Crystal; Space group; Case; Theory; γ_surf [J m⁻²]
Ba2SiO4 (010) surface; P2_1/m, no. 11; t_film = 14.2 Å; r2SCAN; 0.64